* interstitial H near the interface of SiO2 on relaxed Si0.5Ge0.5(001), 8.6 Å into the Si0.5Ge0.5 from interface 1, bonded to 2 Si at charge +1, bonded to 1 Si at charge -1: HSE06 (remark: one site in one model; a metastable level; this method missed its lab check) defect transition level (+1/0) above EV of Si0.5Ge0.5 0.65 eV, EC − Et (+1/0, Si0.5Ge0.5) 0.28 eV, +1/0 trap level above the valence band edge of amorphous SiO2 4.94 eV, separation between the amorphous SiO2 conduction-band edge and the +1/0 trap level, EC − Et 2.54 eV, defect transition level (0/-1) above EV of Si0.5Ge0.5 0.09 eV, EC − Et (0/-1, Si0.5Ge0.5) 0.84 eV
* V_Si near the fully strained Si0.5Ge0.5/Si(001) heterointerface, 7.5 Å into the Si from interface 1, at a site bonded to 4 Si: HSE06 (remark: one site in one model; this method missed its lab check) defect transition level (0/-1) above EV of Si0.5Ge0.5 0.22 eV, EC − Et (0/-1, Si0.5Ge0.5) 0.51 eV, Fermi energy relative to the Si VBM at which charge states 0 and -1 are equally stable 0.74 eV, EC − Et (0/-1, Si) 0.39 eV, defect transition level (-1/-2) above EV of Si0.5Ge0.5 0.36 eV, EC − Et (-1/-2, Si0.5Ge0.5) 0.38 eV